{"compound": "Sb₂O₃", "space_group": "C2/m", "method": "r2SCAN + spin-orbit coupling", "energy separation of the spin-split valence bands [meV]": 0.00, "linear-in-k valence-band spin-splitting parameter [eV Å]": 0.00, "SOC-induced conduction-band spin splitting [meV]": 0.00, "spin-splitting parameter α of the conduction band [eV Å]": 0.00}
{"compound": "C₁₃H₁₆AgBrN₂", "space_group": "P1̄", "method": "r2SCAN + spin-orbit coupling", "energy separation of the spin-split valence bands [meV]": 0.00, "linear-in-k valence-band spin-splitting parameter [eV Å]": 0.00, "SOC-induced conduction-band spin splitting [meV]": 0.00, "spin-splitting parameter α of the conduction band [eV Å]": 0.00}